Simulation summary

With r2SCAN, we obtain for Ge migration by the vacancy mechanism in Ti2N (space group P42/mnm) (on Ti's site, paired with a vacancy of Ti) a m_Ge at the TS of 0.0 μ_B, a transition-state relaxation volume of 0.8 Å^3, a shortest Ge-N interatomic distance at the saddle point of 2.02 angstrom and a shortest Ge-Ti interatomic distance at the saddle point of 2.58 angstrom.